RPBE ΔSCF on r2SCAN+rVV10 geometries run on bare Rh(111), C atom (in C4H10AlO; bonded to 3 H and C; one of 2 alike) of reacted AlMe2(OiPr) (split into C4H10AlO (on Rh) and CH3 (on Rh)), coverage 1.01 per nm² (remark: not checked against measurements; other products may be lower) finished: core-level C 1s binding-energy shift (relative to C bonded to 3 H and C in gaseous AlMe2(OiPr), after adding the adsorbate-free surface's work function) = -0.98 eV
r2SCAN+rVV10 run on CF3 adsorbed on a bare NiSi(010) slab, Pnma convention with the shortest lattice constant along b, intact molecule, surface coverage 0.89 nm^-2 (remark: the thin slab distorts; the surface is metastable, as it has a lower form; at best metastable, as a reacted form is lower in r2SCAN+rVV10) finished: d_min(C_ads-Si_surf) = 1.96 angstrom, largest change in d(C–F) from the free to the adsorbed molecule = 0.039 angstrom
CCSD(T)//ωB97X-D3(BJ) run on the gas-phase dissociative ionization e⁻ + CF3CHFCHF2 → CHF2CFCF3 + H⁺ + 2 e⁻, parent molecule: 1,1,1,2,3,3-hexafluoropropane finished: thermochemical threshold at 0 K = 17.96 eV
ωB97M-V/SMD//B3LYP-D4 run on the aqueous reaction CH3C(O)OOH + H16GeSi9 (SMILES [SiH2]1[SiH]2[SiH2][SiH]3[SiH2][SiH]1[SiH2][GeH]([SiH2]2)[SiH2]3) → CH3COOH + H16GeOSi9 (SMILES [O]1[SiH2][SiH]2[SiH2][SiH]3[SiH2][SiH]([SiH2]2)[SiH2][GeH]1[SiH2]3), undissociated molecules at 1 mol/L in pure water, no explicit solvent (remark: checked against only a few measurements) finished: change in Gibbs energy on reaction at 25 °C = -397.7 kJ mol⁻¹, ΔrE (electronic) = -402.7 kJ mol⁻¹
ωB97M-V//ωB97X-D3(BJ) run on gas-phase dipolar dissociation e⁻ + Sc(OH) → Sc⁺ + OH⁻ + e⁻ (remark: not checked against measurements; spin-contaminated) finished: thermochemical threshold at 0 K = 9.60 eV
LAK on r2SCAN geometries run on amorphous indium gallium zinc oxide with an atomic ratio of In:Ga:Zn = 2:1:2, O atom (bonded to 2 In and 2 Zn; 3.85 Å from the defect) at an O vacancy (charge +2; the missing O was bonded to 2 In, 1 Ga and 1 Zn; nearest metals Zn at 1.9 Å, Ga at 2.0 Å, In at 2.4 Å, In at 2.6 Å and Ga at 3.3 Å) (remark: such values missed their lab check; a learned potential made the glass) finished: C_Q(¹⁷O) = 2.77 MHz
r2SCAN run on oxygen interstitial (O_i) in amorphous In-Ga oxide with In:Ga = 1:2, q = -1, bond distances in Å: O-Ga 2.03, O-Ga 2.14, O-In 2.21 (remark: a learned potential made the glass) finished: net Bader charge of that oxygen atom = -0.95 e
PBE0-D3(BJ) run on gas-phase reaction BH2(tBu) → BH2 + tBu (remark: not checked against measurements) finished: BDE at 298 K = 383.6 kJ mol⁻¹, reaction entropy change at 298 K, 1 bar = 173 J/(mol K)
PBE0-D3(BJ) run on gaseous VBr finished: central-atom-to-ligand V-Br distance = 2.371 angstrom, IAO net atomic charge on the central vanadium atom = 0.59 e, Bader partial charge on the V centre = 0.68 e
r2SCAN run on InGaZnO4 in the amorphous phase, O atom (bonded to 2 In and 1 Ga at 1.84 to 2.17 Å), pristine, quenched model 4 (remark: such values missed their lab check; a learned potential made the glass) finished: C_Q(¹⁷O) = 5.38 MHz, electric-field-gradient (EFG) asymmetry η = 0.58
PBEsol run on polar orthorhombic (Pca21) Hf0.5Zr0.5O2 with Nb on 12.5% of the cation sites and compensating vacancies on 3.12% of the cation sites, stress-free, one quasi-random Zr14Hf13Nb4O64 cell (remark: not checked against measurements) finished: direction-averaged optical permittivity = 5.51
optB88-vdW//rev-vdW-DF2 run on the reaction cyclo[CCCH(O)CHCHCH]* → CCHCHCHCH(C)O* on Ru(10-15) (remark: not checked against measurements) finished: energy change of the surface reaction, each species adsorbed on its own = -0.39 eV
scalar-relativistic r2SCAN run on single gas-phase pair of neutral N and Hg atoms, lowest potential curve found, separated-atom asymptote set to zero (remark: not checked against measurements) finished: interatomic potential energy U(r) at r = 0.5 Å = 882.8 eV, interatomic potential energy U(r) at r = 0.6 Å = 489.4 eV, interatomic potential energy U(r) at r = 0.7 Å = 279.4 eV, interatomic potential energy U(r) at r = 0.8 Å = 165.1 eV, interatomic potential energy U(r) at r = 0.9 Å = 100.4 eV, interatomic potential energy U(r) at r = 1 Å = 62.00 eV
LDA run on Ga0.75Sc0.25N (wurtzite), Gd content 2.08% of cation sites, no applied stress, one quasirandom Ga35Sc12GdN48 supercell, single-domain homogeneous reversal by way of the h-BN-type structure finished: spontaneous polarisation along c, taken as half the switched charge = 122.1 μC/cm²
r2SCAN with semicore states run on amorphous indium gallium zinc oxide with an atomic ratio of In:Ga:Zn = 3:1:1, O atom (bonded to 2 In, 1 Ga and 1 Zn at 1.88 to 2.37 Å), pristine, quenched model 3 (remark: such values missed their lab check; a learned potential made the glass) finished: C_Q(¹⁷O) = -1.98 MHz
ωB97M-V/SMD//B3LYP-D4 run on aqueous cleavage of the Si-O bond of Si(CH3)3-OSi(OH)3 (a cluster model of a silylated oxide or low-k film) by H3PO4 with H3O⁺, direct mechanism with no adduct intermediate, 3 additional explicit waters, preformed etchant complex at 1 mol/L (remark: this method missed its lab check) finished: electronic part (gas phase) of the Gibbs activation barrier at 25 °C = -25.1 kJ mol⁻¹, solvation contribution to the Gibbs free energy of activation (implicit solvent, 25 °C) = 51.9 kJ mol⁻¹, ΔZPE term of the free-energy barrier ΔG‡ at 25 °C = 7.7 kJ mol⁻¹, thermal correction to ΔH‡ at 25 °C (ZPE not included) = -0.3 kJ mol⁻¹, entropy correction (-TΔS) to the Gibbs activation energy at 25 °C = 58.2 kJ mol⁻¹
transition-state theory on rev-vdW-DF2//r2SCAN+rVV10 run on bare Cu(111), reaction HfCl4 → HfCl3* + Cl* at a full inhibitor layer of ethanol (bound by EtOH → C2H5O* + ½ H2; 4.7 per nm²), less one molecule per cell,, 1.48 nm² cell, gas at 10 Pa (remark: not checked against measurements; the inhibitors move aside, over an unknown barrier; with estimated vibrations) finished: log kb (base 10, backward reaction, s⁻¹) at 250 °C = 11.5
r2SCAN run on MgO in Fm-3m, cleavage on the (210) plane, cut between atomic planes 0.94 Å apart, with Mg and O outermost on both sides (remark: on a k-mesh that may miss the band edges) finished: calculated bandgap at a rigid opening displacement of 0.15 Å = 5.56 eV, calculated bandgap at a rigid opening displacement of 0.3 Å = 5.35 eV, calculated bandgap at a rigid opening displacement of 0.45 Å = 5.10 eV, calculated bandgap at a rigid opening displacement of 0.51 Å = 5.00 eV, calculated bandgap at a rigid opening displacement of 0.6 Å = 4.84 eV, calculated bandgap at a rigid opening displacement of 0.8 Å = 4.49 eV
HSE06 on r2SCAN geometries run on amorphous indium gallium zinc oxide with an atomic ratio of In:Ga:Zn = 1:1:2, Zn atom (bonded to 4 O; 2.60 Å from the defect) at an O vacancy holding one H (charge -1; as H on metal; the missing O was bonded to 1 In and 2 Zn; nearest metals Zn at 1.6 Å, Zn at 1.9 Å, In at 2.0 Å, Zn at 3.0 Å and Zn at 3.1 Å) (remark: such values missed their lab check; a learned potential made the glass; it may ionize in a larger cell; metals trap two of the electrons, and in HSE06 such forms are almost never as stable as charge +1) finished: C_Q (e²qQ/h) of ⁶⁷Zn = 28.1 MHz
LDA run on As-doped wurtzite GaN (8.33% anion substitution), stress-free conditions, Ga48N44As4 computational cell, 48 formula units reversing polarization by the lowest-barrier unconstrained path located (remark: not checked against measurements) finished: switching barrier Eb = 120.3 meV per formula unit
DD-RSH-CAM run on 3C-SiC in F-43m, interstitial Mo (remark: a lower state may be missing; less sure for a partly filled d or f shell; a charge may not be stable; this method missed its lab check) finished: (4+/3+) charge transition level above the VBM = 0.10 eV, (4+/3+) charge transition level below the CBM = 2.35 eV
r2SCAN+rVV10//rev-vdW-DF2 run on Ru(C5H5)(CO)2Cl crystal, molecular crystal, sp. gr. P21/c, Z(primitive) = 4 (remark: the same calculation in rev-vdW-DF2 missed its lab check on differences between like compounds; melting and decomposition are ignored) finished: base-10 logarithm of the vapor pressure in Pa at 25 °C = -2.3, base-10 logarithm of the vapor pressure in Pa at 50 °C = -1.0, base-10 logarithm of the vapor pressure in Pa at 100 °C = 1.2, base-10 logarithm of the vapor pressure in Pa at 150 °C = 2.9, sublimation temperature T_sub at a vapour pressure of 1 mmHg = 398 K
PBEsol run on the Σ13 (320)[001] symmetric tilt grain boundary in bcc Ta (remark: the same calculation in r2SCAN missed its lab check) finished: grain-boundary energy, γGB = 1.277 J/m2
HSE06-D3//r2SCAN+rVV10 run on Hf(NMe2)4 adsorbed on Si0.5Ge0.5(100)-(2×1), with one Cl on each dimer atom, coverage 0.82 per nm², reacted: HfC8H24N4Cl (with Cl from the surface, on Si) (remark: not checked against measurements; one random arrangement of the alloy; other products may be lower) finished: reactive adsorption energy relative to the gas-phase molecule (negative = exothermic) = -1.14 eV
r2SCAN ΔSCF on r2SCAN+rVV10 geometries run on adsorbate-free W(110), surface W atom (bonded to 10 W, and to N of the adsorbate; 0.2 Å above the adsorbate-free surface's top heavy atom; one of 3 alike) beside intact adsorbed Hf(NMe2)4, at a coverage of 0.88/nm² (remark: its lab check passed, but had no case like this; at best metastable, as a reacted form is lower) finished: BE(W 4f7/2) relative to the Fermi edge with single-line experimental calibration = 31.26 eV, ΔBE(W 4f7/2) vs. the substrate peak = -0.13 eV, ΔBE_initial(W 4f7/2) vs. substrate peak = 0.01 eV, screening component of the substrate-referenced tungsten 4f7/2 binding-energy shift = -0.14 eV
r2SCAN on r2SCAN+rVV10 geometries run on Si36N22C28H54 model of a-SiCN:H at 39 at% H, one triplet O2 molecule, lowest-energy interstitial site of one cell, centre 2.79 Å from the nearest pristine host atom, shortest contact with the host O···H 2.67 Å (remark: not checked against measurements; the glass is a bond-switching model; the search can miss sites where the gas takes an electron or reacts) finished: binding energy of the dissolved species in the host (free gas as zero, negative if bound) = -0.09 eV
r2SCAN run on amorphous InGaO_x (In/Ga = 1/1), O atom (bonded to 3 In and 1 Ga; 2.98 Å from the defect) at interstitial H (charge -1; as H on metal; nearest metals Ga at 1.7 Å, In at 2.0 Å, Ga at 3.3 Å, In at 3.3 Å and In at 3.4 Å) (remark: such values missed their lab check; a learned potential made the glass; usually not the lowest form at this charge) finished: C_Q(¹⁷O) = 3.68 MHz, electric-field-gradient (EFG) asymmetry η = 0.79
RPBE//r2SCAN+rVV10 run on (2×1) Si(100) with H on every dimer atom, one each, etch step (*Ge)2(*SiH)SiH + H2O2(g) → (*Ge)(*SiH)SiH(OH) + *Ge(OH) (H2O2 breaking the Si-Ge back bond; Ge in place of two of the site's Si neighbours), 1.18 nm² slab cell (remark: r2SCAN+rVV10 missed its lab check on barriers; a lower path may exist; a structure isn't fully relaxed) finished: ΔE‡ relative to the adsorbed state = 0.93 eV, energy of the transition state relative to the isolated reactants = 1.08 eV, reverse activation barrier, Ea,rev = 3.69 eV, maximum energy climb along the reaction path, from any state to a later one = 1.08 eV
r2SCAN+rVV10 run on tetragonal (P42/nmc) Hf0.75Zr0.25O2, stress-free, one quasi-random Hf24Zr8O64 cell finished: effective coordination number (ECN) of Hf = 6.6, average bond length of Hf = 2.141 angstrom, effective coordination number (ECN) of Zr = 6.7, average bond length of Zr = 2.153 angstrom, effective coordination number (ECN) of O = 3.3, average bond length of O = 2.144 angstrom
HSE06 on r2SCAN geometries run on amorphous In-Ga-Zn oxide (In:Ga:Zn = 4:2:3), O atom (bonded to 1 In and 2 Zn; 3.02 Å from the defect) at an O vacancy holding one H (charge +1; as H on metal; the missing O was bonded to 1 In, 1 Ga and 2 Zn; nearest metals Zn at 1.8 Å, Zn at 2.1 Å, In at 2.5 Å, Ga at 2.9 Å and Zn at 3.4 Å) (remark: such values missed their lab check; a learned potential made the glass; the sign means little, as η is near 1) finished: C_Q(¹⁷O) = 4.59 MHz
PBEsol ΔSCF on HSE06 geometries run on SiO2 on Si3N4, O atom (bonded to 2 Si at 1.65 to 1.67 Å with an angle of 140°; 2.4 Å from the defect's centre; 2.7 Å into the amorphous SiO2 from the interface) at an O vacancy (charge 0; 4.0 Å into the amorphous SiO2 from the interface) in a stack (remark: atoms' shifts narrowly missed their lab check; one small model of the interface) finished: O 1s core-electron binding energy shift (ΔCEBE), zeroed at the interior average of the amorphous SiO2 film without the defect = -0.25 eV, O 1s initial-state shift with respect to the average binding energy in the interior of the amorphous SiO2 without the defect = 0.28 eV, screening contribution to the O 1s binding-energy shift with respect to the average inside the a-SiO2 without the defect = -0.53 eV
ωB97M-V/SMD//B3LYP-D4 with 12 explicit outer waters and a learned potential's vibrations run on aqueous conversion of [HfCl3(H2O)5]⁺ (dodecahedral, singlet) to [HfCl3(H2O)4]⁺ (pentagonal bipyramidal, singlet), stoichiometry completed with H₂O(l) (remark: not checked against measurements; unsure by about 10 kJ/mol) finished: Gibbs energy change under standard-state conditions at 25 °C = 8.0 kJ mol⁻¹